## BiCu15CdZn8Ge7S32 in P-4
r2SCANh results
magnetic moment per atom: 0.00 Bohr magnetons per atom

## CuBe2AlTe4 in I-42m, #121
r2SCAN+rVV10 results
magnetic moment per atom: 0.00 Bohr magnetons per atom

## Ca6MgCu5PbP5 in P-62m, #189
r2SCANh results
magnetic moment per atom: 0.00 Bohr magnetons per atom

## CsGaSb4Si2S12 in P-42c, #112
r2SCAN results
magnetic moment per atom: 0.00 Bohr magnetons per atom

## Hf2TiOs2Pd2 in I4/mmm, #139
PBEsol results
magnetic moment per atom: 0.00 Bohr magnetons per atom

## Cs8TlPb8Br23 in Cm
r2SCAN+rVV10 results
magnetic moment per atom: 0.00 Bohr magnetons per atom

## Sc3Hg4N2 in P-3m1, #164
r2SCAN+rVV10 results
magnetic moment per atom: 0.00 Bohr magnetons per atom

## Cs3Ga7Si6Sb4 in F-43m, #216
r2SCAN+rVV10 results
magnetic moment per atom: 0.00 Bohr magnetons per atom

## In8Ge6O21(BO3)(PO4) in P1, #1
r2SCAN results
magnetic moment per atom: 0.00 Bohr magnetons per atom

## indium(III) borate in P-31c, #163
HSE06 results
magnetic moment per atom: 0.00 Bohr magnetons per atom

## NiTi7O16 in P21/m, #11
r2SCAN results
magnetic moment per atom: 0.00 Bohr magnetons per atom

## Y2ScS4 in I4/mmm, #139
r2SCAN results
magnetic moment per atom: 0.00 Bohr magnetons per atom